DFT results

Task: estimate the rev-vdW-DF2 result for the reaction Ti(CH3CH(CH3)O)2(NH2)* + H* → Ti(CH3CH(CH3)O)(NH2)* + CH3CH(CH3)OH* on N/Ti-terminated TiN(100) (remark: this method puts whole depositions too far uphill).
Answer: reaction energy at infinite separation of the adsorbed species 1.14 eV

Q: What does PBE0-D3(BJ)//ωB97X-D3(BJ) give for ion-pair production in the gas phase (e + Mn(CO)3 → CO⁺ + Mn(CO)2⁻ + e) (remark: not checked against measurements; a ground state's spin is unsure)?
A: The thermochemical threshold Eth(0 K) is 14.22 eV.

Task: estimate the r2SCAN + a Boltzmann size-effect model result for CrB-type ZrAl ((010) single crystal, in-plane transport perpendicular to [100], fully diffuse surface scattering (p = 0)) (remark: not checked against measurements; its bulk resistivity comes from a calculation that missed its lab check).
Answer: resistivity of a 5 nm wide square wire at 295 K 70.4 μΩ·cm, resistivity of a 10 nm wide square wire at 295 K 56.6 μΩ·cm and resistivity of a 20 nm wide square wire at 295 K 49.3 μΩ·cm

Task: estimate the DFT (r2SCAN) result for slip by 1/2[1-10] on (111) in GaAs (F-43m) (in the shuffle set, under 3% compressive strain along the plane's normal, counting the work against that constant stress) (remark: not checked against measurements).
Answer: unstable stacking energy, atoms relaxed only perpendicular to the fault plane 1376 mJ/m², fractional slip displacement at the energy maximum, relaxed only along the plane normal 0.5 and theoretical shear strength from the maximum slope of the γ-surface slip path, with relaxation only perpendicular to the slip plane 11.65 GPa

Q: What does rev-vdW-DF2 give for the reaction SiBr4* → SiBr3* + Br* on Si-terminated TiSi(210) (axes b < c < a) (remark: the saddle is mainly another motion than the bond's breaking)?
A: The length of the breaking Si-Br bond in the transition state is 2.31 Å, the rigid-slab imaginary frequency at the first-order saddle point, given as a positive number is 27 cm^-1, the net QTAIM charge on the adsorbate in the transition state is -0.18 e and the ΔE_ZPE‡ for the forward reaction is -0.01 eV.

Q: What does r2SCAN (VASP) give for O interstitial at the (111) intrinsic stacking fault in Si (No. 227) (in the q = 0 charge state)?
A: The Bader charge on O at the most stable fault site is -1.7 e, the closest oxygen–silicon contact at the energetically preferred site inside the fault is 1.610 Å, the d_min(O–Si) far from the fault is 1.609 Å and the relaxation volume far from the fault is 12.5 Å^3.

Q: What does RPBE on rescaled r2SCAN geometries (VASP) give for Pd replacing Al at the coherent twin interface with (111) twin plane in Al (No. 225) (bulk site taken as the zero of energy) (remark: not checked against measurements)?
A: The site energy at 0.0 Å from the fault center (hexagonal stacking) is 0.016 eV, the E_seg (cubic stacking, 2.3 Å from the fault midplane) is 0.075 eV and the E_seg (cubic stacking, 4.6 Å from the fault midplane) is -0.020 eV.

Task: estimate the HSE06 on r2SCAN geometries result for an In atom (bonded to 5 O; to 4 O without the defect; 2.98 Å from the defect) at interstitial H (charge -1; as a hydroxyl; nearest metals Ga at 2.6 Å, Ga at 2.7 Å, Zn at 2.8 Å, In at 2.9 Å and In at 3.0 Å) in low-density amorphous structure of InGaZnO4 at 5.53 grams per cubic centimetre (remark: such values missed their lab check, which had only other elements; a learned potential made the glass; metals trap two of the electrons, and in HSE06 such forms are almost never as stable as charge +1; includes a lasting rearrangement of the glass).
Answer: ¹¹⁵In C_Q -183 MHz

Task: estimate the RPBE-D3(0) on r2SCAN+rVV10 geometries result for one NO molecule on free-standing monolayer h-BN with a triangular nine-atom hole (six B and three N) whose 9 rim atoms each carry one H (remark: r2SCAN+rVV10 missed its lab check on the few such cases measured; partly strain, at r2SCAN+rVV10's lattice constant).
Answer: barrier to pass through the sheet from its deepest physisorption well 0.161 eV

Q: What does scalar-relativistic LDA give for an isolated pair of neutral Br and Bi atoms (lowest electronic state found, relative to the separate atoms) (remark: not checked against measurements; lacks spin-orbit coupling, which matters here)?
A: The V(r = 1.1 Å) is 167.2 eV, the V(r = 1.2 Å) is 110.0 eV, the V(r = 1.3 Å) is 73.09 eV, the V(r = 1.4 Å) is 48.45 eV, the V(r = 1.5 Å) is 31.67 eV and the V(r = 1.6 Å) is 20.12 eV.

Task: estimate the hybrid DFT (HSE06) result for Pt at the Ge position in zinc-blende Ge0.5Si0.5 (remark: a charge may not be stable).
Answer: lowest stable charge state q -2 e

Q: What does DFT (r2SCAN) give for an O atom (bonded to 2 Ga and 1 Zn; 3.84 Å from the defect) at interstitial H (charge -1; as H on metal; nearest metals Zn at 1.7 Å, Zn at 1.9 Å, In at 2.2 Å, Zn at 2.7 Å and Ga at 3.5 Å) in amorphous mixed oxide of indium, gallium and zinc in the atomic proportions 1:1:2 (remark: such values missed their lab check; a learned potential made the glass; usually not the lowest form at this charge)?
A: The ¹⁷O quadrupolar coupling constant C_Q is 5.90 MHz and the electric-field-gradient (EFG) asymmetry η is 0.18.

Q: What does RPBE//rev-vdW-DF2 give for CO2 adsorbed on Mo(110) precovered with 6.2 O per nm² (1.12 nm² cell) (remark: the same calculation in rev-vdW-DF2 missed its lab check on clean surfaces)?
A: The chemisorption or physisorption energy (negative if bound) is 0.06 eV and the ΔΔE_ads vs. clean surface (positive = weaker binding) is 0.64 eV.

Task: estimate the DFT (r2SCAN) result for bcc-Mo(110)/rs-TaN(111)/bcc-Mo(110) with an Ta-terminated, 15-atomic-layer TaN film (layers named in order from the bottom, domain matching 6:5:6 in surface cells, strain within 0.9%, close-packed rows offset in azimuth by 19° then 19° relative to the preceding layer) (remark: an idealized interface; a layer is distorted or partly rebuilt).
Answer: net charge per unit area of the bottom Mo from Bader analysis -1.9 e/nm², areal Bader charge density of the TaN 3.7 e/nm² and net Bader charge per unit area of the upper Mo -1.9 e/nm²

Task: estimate the PBEsol + harmonic transition-state theory on rescaled r2SCAN geometries and vibrations result for interstitial O diffusion in Mo3Si (No. 223) (at 1 bar O2, assuming a dilute solution and no compound formation) (remark: not checked against measurements).
Answer: log10 P (permeability in atoms/m/s, T = 100 °C) -0.2, log10 P (permeability in atoms/m/s, T = 400 °C) 7.8 and log10 P (permeability in atoms/m/s, T = 800 °C) 11.6

Task: estimate the r2SCAN+rVV10 result for Ni(PF3)4 bound to hydroxylated α-Al2O3(0001), areal density of bridging OH 15.3/nm² (associative (non-dissociative) adsorption at 0.73 nm⁻²).
Answer: adsorption-induced deformation energy of the surface 0.03 eV, adsorbate preparation energy 0.03 eV, adsorbate-surface interaction energy E_int at the adsorbed geometry -0.81 eV and nonlocal dispersion contribution to the adsorption energy -0.50 eV